formula  symmetry  case  theory  electron band mass [m_0]
Cs2K4I5Br  Amm2  +5.4% shear strain between [001] and [010]  DFT-r2SCAN  0.37